* wurtzite GaN in P63mc, S on N's site next to a vacancy of Ga, charge -1, spin 1/2, about C1 symmetry, nucleus: Ga with 3 N at 1.92 to 1.94 Å and 1 S at 2.27 Å, 5.27 Å from the atom with the most spin: HSE06 hybrid DFT quadrupole coupling eQVzz/h of ⁶⁹Ga 23.8 MHz, field-gradient asymmetry η 0.32, net spin on the atom (in its Voronoi cell) 0.006 electrons, net s spin on the atom (in its PAW sphere) 0.001 electrons, net p spin on the atom (in its PAW sphere) 0.004 electrons, net d spin on the atom (in its PAW sphere) 0.001 electrons
* β-gallium(III) oxide in No. 12, Be replacing Ga next to Fe replacing Ga, charge -1, spin 5/2, on the Ga site with 4 O at a mean 1.84 Å and the Ga site with 6 O at a mean 2.00 Å, about C1 symmetry, nucleus: Ga with 6 O at 1.92 to 2.18 Å, 2.94 Å from the atom with the most spin: HSE06 hybrid DFT quadrupole coupling eQVzz/h of ⁶⁹Ga 10.8 MHz, field-gradient asymmetry η 0.72, net spin on the atom (in its Voronoi cell) 0.003 electrons, net s spin on the atom (in its PAW sphere) 0.001 electrons, net p spin on the atom (in its PAW sphere) 0.001 electrons, net d spin on the atom (in its PAW sphere) 0.001 electrons